Simulation summary

At the HSE06 hybrid DFT level, Y2NpPuO8 (yttrium neptunium plutonium oxide) (space group #47) shows a calculated least direct gap of 1.90 eV. At the r2SCAN meta-GGA level, CaMg4Au2 (space group P42/mnm) shows a bulk modulus of 56 GPa. At the r2SCAN meta-GGA level, intermetallic Fe7Ni (space group #139) shows a formation energy of -0.05 eV/atom. According to r2SCAN meta-GGA, La3Mo4O16F (space group P-1) has an elastic constant (C24) of -4.9 GPa, an elastic constant (C25) of -1.7 GPa, an elastic constant (C26) of 4.6 GPa, an elastic constant (C34) of 8.0 GPa, an elastic constant (C35) of 5.9 GPa and an elastic constant (C36) of -0.1 GPa. At the r²SCAN+U level, Ca3Cr2Si3O12 garnet shows a nearest neighbours (Si–O) of 1.64 Å, a nearest neighbours (Cr–O) of 2.00 Å and a nearest neighbours (Ca–O) of 2.35 Å. At the r2SCAN meta-GGA level, CaMg2In3 (space group P63/mmc) shows a states at the Fermi level of 0.37 per eV per atom. At the r²SCAN+rVV10 level, C10H10FeN4O10 (space group #2) shows a field gradient Vzz (Fe) of 18.0 ×10²¹ V/m² and a field gradient's asymmetry (Fe) of 0.36. According to r2SCAN meta-GGA, alpha-YDS has a gap slope with pressure of 29.5 meV/GPa, a calculated gap slope with log volume of -3.98 eV, a calculated least direct gap slope with log volume of -4.45 eV and a hydrostatic bulk modulus of 135 GPa. In experiments on Y2Si2O7 (γ, P21/c), the bulk modulus is 112 GPa (ceramic). According to r2SCAN meta-GGA, BaSr2Sn3O9 (space group C2) has a mean Bader charge (Ba) of 1.57 e, a mean Bader charge (Sr) of 1.63 e, a mean Bader charge (Sn) of 2.59 e and a mean Bader charge (O) of -1.40 e. According to r²SCAN+rVV10, C12H18O2 (space group #2) has a mean Bader basin volume (C) of 7.8 Å³, a mean Bader basin volume (H) of 6.3 Å³ and a mean Bader basin volume (O) of 16.8 Å³. At the r2SCAN meta-GGA level, SrCaGaGeN (space group #11) shows an electron effective mass of 0.62 m_e. According to r²SCAN+rVV10, KLiPb2Br6 (potassium lithium lead bromide) (space group #146) has an energy above hull of 63 meV/atom, a cohesive energy of 3.10 eV/atom, a density of 4.69 g/cm³ and a formation energy with spin-orbit coupling of -1.274 eV/atom.